With PBEsol, we obtain for CrMo3B4 in Cm a volume of 9.7 A^3/atom.
With PBEsol, we obtain for monoclinic Hf₇ZrC₄S₂O₂ in #6 a volume of 13.3 A^3/atom.
With r2SCAN, we obtain for monoclinic Be₄SbAsN₆ in #8 a volume of 9.2 A^3/atom.
With EAM (force field), we obtain for monoclinic Pd₂Au₈Al in #12 a volume of 16.6 A^3/atom.